First-principles data

ωB97M-V//r2SCAN+rVV10 gives the reaction Al* + 3 F* + 3 Zn(C2H5)2(g) → Al vacancy + Al(C2H5)3(g) + 3 ZnF(C2H5)(g) at a top Al atom (originally bonded to 5 F) on non-crystalline AlF₃ (1.39 nm² surface cell) (remark: r2SCAN+rVV10 missed its lab check on which materials etch; one site of one small amorphous model) a total reaction energy per atom removed of 6.49 eV.
ωB97M-V//r2SCAN+rVV10 gives the etch reaction LaF3(s) + HNMe2(g) → LaF2(NMe2)(g) + HF(g) of bulk LaF3 (P-3c1) (remark: only r2SCAN+rVV10 has a lab check's verdict) a total reaction energy per atom removed of 6.27 eV.